Computed values

With DFT (r2SCAN), we obtain for Sc₂BiSe(101̄0) surface in R3̄m (5.7-Å-thick slab) a nearest-neighbor distance averaged over all atoms of 2.734 angstrom, a film thickness (nucleus to nucleus) of 5.996 angstrom and a minimum atomic pair distance r_min of 2.509 angstrom.
With DFT (r2SCAN), we obtain for TaMo₁₀(110) surface in C2/m (4.1-Å-thick slab) a nearest-neighbor distance averaged over all atoms of 2.438 angstrom, a film thickness (nucleus to nucleus) of 3.120 angstrom and a minimum atomic pair distance r_min of 2.370 angstrom.
With DFT (r2SCAN), we obtain for RhInBi(110) surface in F4̄3m (20.5-Å-thick slab) a nearest-neighbor distance averaged over all atoms of 2.771 angstrom, a film thickness (nucleus to nucleus) of 18.64 angstrom and a minimum atomic pair distance r_min of 2.640 angstrom.
Calculations on NaClF₂(101̄0) surface in R3̄m (5.4-Å-thick slab) with DFT (PBEsol) yield a nearest-neighbor distance averaged over all atoms of 1.927 angstrom, a film thickness (nucleus to nucleus) of 6.110 angstrom and a minimum atomic pair distance r_min of 1.747 angstrom.
With DFT (r2SCAN), we obtain for Sc₅Sb₄S(110) surface in I4/mmm (5.7-Å-thick slab) a nearest-neighbor distance averaged over all atoms of 2.780 angstrom, a film thickness (nucleus to nucleus) of 3.499 angstrom and a minimum atomic pair distance r_min of 2.499 angstrom.
With DFT (PBEsol), we obtain for a thin (101̄0)-oriented layer of La₃Bi₂Se (thickness ≈ 12 Å, indices referred to the ordered cell, Sb substituted for the outermost Bi) a nearest-neighbor distance averaged over all atoms of 3.042 angstrom, a thickness between the outermost atoms of 10.33 angstrom and a first-neighbor distance from a substitutional site to the film's host atoms of 3.081 angstrom.
Calculations on AgIn₃(112̄0) surface in P6̄m2 (6.5-Å-thick slab) with DFT (r2SCAN) yield a nearest-neighbor distance averaged over all atoms of 2.836 angstrom, a film thickness (nucleus to nucleus) of 4.924 angstrom and a minimum atomic pair distance r_min of 2.810 angstrom.
Calculations on a (001) film of V4Pd5 (about 7 Å thick, with Pt for the outermost Pd) with DFT (PBEsol) yield a nearest-neighbor distance averaged over all atoms of 2.523 angstrom, a thickness between the outermost atoms of 5.607 angstrom and a first-neighbor distance from a substitutional site to the film's host atoms of 2.594 angstrom.
Calculations on the (010) surface of La2NiSb in Pnma (4.5 Å film) with DFT (r2SCAN) yield a nearest-neighbor distance averaged over all atoms of 2.524 angstrom, a film thickness (nucleus to nucleus) of 2.403 angstrom and a minimum atomic pair distance r_min of 2.353 angstrom.
With DFT (r2SCAN), we obtain for the (110) surface of ZrPd2Ag in P4/mmm (7.3 Å film) a nearest-neighbor distance averaged over all atoms of 2.760 angstrom, a film thickness (nucleus to nucleus) of 4.916 angstrom and a minimum atomic pair distance r_min of 2.710 angstrom.
With DFT (r2SCAN), we obtain for Pt₅Cu(110) surface in C2/m (10.7-Å-thick slab) a nearest-neighbor distance averaged over all atoms of 2.635 angstrom, a film thickness (nucleus to nucleus) of 9.521 angstrom and a minimum atomic pair distance r_min of 2.595 angstrom.
Calculations on NbFeNi₂(100) surface in I4/mmm (9.0-Å-thick slab) with DFT (PBEsol) yield a nearest-neighbor distance averaged over all atoms of 2.468 angstrom, a film thickness (nucleus to nucleus) of 7.286 angstrom and a minimum atomic pair distance r_min of 2.383 angstrom.
With DFT (r2SCAN), we obtain for MgPd₄Sn₂(0001) surface in R3̄m (21.7-Å-thick slab) a nearest-neighbor distance averaged over all atoms of 2.667 angstrom, a film thickness (nucleus to nucleus) of 19.59 angstrom and a minimum atomic pair distance r_min of 2.550 angstrom.
Calculations on SrPd₂Al(101̄0) surface in P6₃/mmc (7.5-Å-thick slab) with DFT (r2SCAN) yield a nearest-neighbor distance averaged over all atoms of 2.680 angstrom, a film thickness (nucleus to nucleus) of 6.206 angstrom and a minimum atomic pair distance r_min of 2.520 angstrom.
Calculations on Sc₄Te₄Se(110) surface in C2/m (3.8-Å-thick slab) with DFT (r2SCAN) yield a nearest-neighbor distance averaged over all atoms of 2.733 angstrom, a film thickness (nucleus to nucleus) of 3.774 angstrom and a minimum atomic pair distance r_min of 2.611 angstrom.
Calculations on TiV₂Mn(100) surface in Immm (7.3-Å-thick slab) with DFT (PBEsol) yield a nearest-neighbor distance averaged over all atoms of 2.454 angstrom, a film thickness (nucleus to nucleus) of 5.853 angstrom and a minimum atomic pair distance r_min of 2.376 angstrom.
With DFT (r2SCAN), we obtain for OsAl₂(110) surface in I4/mmm (8.9-Å-thick slab) a nearest-neighbor distance averaged over all atoms of 2.563 angstrom, a film thickness (nucleus to nucleus) of 6.779 angstrom and a minimum atomic pair distance r_min of 2.523 angstrom.
With hybrid DFT (HSE06), we obtain for the (001) surface of CuMoO4-III in P-1 (17.4 Å film) (remark: not the ground state) a nearest-neighbor distance averaged over all atoms of 1.825 angstrom, a film thickness (nucleus to nucleus) of 15.88 angstrom and a minimum atomic pair distance r_min of 1.732 angstrom.
Calculations on ordered In₀.₅Ga₀.₅O(112̄0) surface in R3̄m (7.5-Å-thick slab) with DFT (r2SCAN) yield a nearest-neighbor distance averaged over all atoms of 1.992 angstrom, a film thickness (nucleus to nucleus) of 6.151 angstrom and a minimum atomic pair distance r_min of 1.831 angstrom.
Calculations on a (110) film of WRu3Al2 (about 8 Å thick ({110} on the underlying cubic axes), with Ga for the outermost Al) with DFT (PBEsol) yield a nearest-neighbor distance averaged over all atoms of 2.552 angstrom, a thickness between the outermost atoms of 6.703 angstrom and a first-neighbor distance from a substitutional site to the film's host atoms of 2.613 angstrom.
Calculations on LiTlZnSe₂(010) surface in C2/m (8.3-Å-thick slab) with hybrid DFT (HSE06) yield a nearest-neighbor distance averaged over all atoms of 2.538 angstrom, a film thickness (nucleus to nucleus) of 6.782 angstrom and a minimum atomic pair distance r_min of 2.359 angstrom.
With DFT (PBEsol), we obtain for a thin (100)-oriented layer of Sc₃SiSe (thickness ≈ 15 Å, indices referred to the ordered cell, Y substituted for the outermost Sc) a nearest-neighbor distance averaged over all atoms of 2.671 angstrom, a thickness between the outermost atoms of 13.19 angstrom and a first-neighbor distance from a substitutional site to the film's host atoms of 2.678 angstrom.
Calculations on ordered InSe₀.₅S₀.₅(110) surface in Pmn2₁ (11.4-Å-thick slab) with hybrid DFT (HSE06) yield a nearest-neighbor distance averaged over all atoms of 2.536 angstrom, a film thickness (nucleus to nucleus) of 11.03 angstrom and a minimum atomic pair distance r_min of 2.458 angstrom.
With DFT (r2SCAN), we obtain for YScInAl(110) surface in F4̄3m (12.5-Å-thick slab) a nearest-neighbor distance averaged over all atoms of 3.057 angstrom, a film thickness (nucleus to nucleus) of 10.53 angstrom and a minimum atomic pair distance r_min of 3.019 angstrom.
Calculations on ordered Cd₀.₂₅Hg₀.₇₅Te(112̄0) surface in R3m (9.2-Å-thick slab) with DFT (r2SCAN) yield a nearest-neighbor distance averaged over all atoms of 2.772 angstrom, a film thickness (nucleus to nucleus) of 7.564 angstrom and a minimum atomic pair distance r_min of 2.757 angstrom.
With DFT (r2SCAN), we obtain for the (100) surface of La5NS4 in R-3m (13.6 Å film) a nearest-neighbor distance averaged over all atoms of 2.755 angstrom, a film thickness (nucleus to nucleus) of 13.34 angstrom and a minimum atomic pair distance r_min of 2.399 angstrom.
Calculations on VTa₂NbC₄(112̄0) surface in R3m (6.2-Å-thick slab) with DFT (r2SCAN) yield a nearest-neighbor distance averaged over all atoms of 2.057 angstrom, a film thickness (nucleus to nucleus) of 4.736 angstrom and a minimum atomic pair distance r_min of 1.915 angstrom.
With DFT (PBEsol), we obtain for a thin (010)-oriented layer of RuIrCo₃ (thickness ≈ 7 Å, indices referred to the ordered cell, Rh substituted for the outermost Co) a nearest-neighbor distance averaged over all atoms of 2.494 angstrom, a thickness between the outermost atoms of 5.635 angstrom and a first-neighbor distance from a substitutional site to the film's host atoms of 2.443 angstrom.
With DFT (r2SCAN), we obtain for Ir₄RhAl₅(110) surface in P4/mmm (4.2-Å-thick slab) a nearest-neighbor distance averaged over all atoms of 2.557 angstrom, a film thickness (nucleus to nucleus) of 2.167 angstrom and a minimum atomic pair distance r_min of 2.537 angstrom.
Calculations on SrAgCu(100) surface in I4̄m2 (8.5-Å-thick slab) with DFT (r2SCAN) yield a nearest-neighbor distance averaged over all atoms of 2.716 angstrom, a film thickness (nucleus to nucleus) of 6.657 angstrom and a minimum atomic pair distance r_min of 2.360 angstrom.
Calculations on TiVMoPt(110) surface in F4̄3m (8.7-Å-thick slab) with DFT (r2SCAN) yield a nearest-neighbor distance averaged over all atoms of 2.589 angstrom, a film thickness (nucleus to nucleus) of 6.666 angstrom and a minimum atomic pair distance r_min of 2.516 angstrom.
With hybrid DFT (HSE06), we obtain for Cs₂MoOCl₅(100) surface in I4mm (10.7-Å-thick slab) a nearest-neighbor distance averaged over all atoms of 2.503 angstrom, a film thickness (nucleus to nucleus) of 10.62 angstrom and a minimum atomic pair distance r_min of 1.658 angstrom.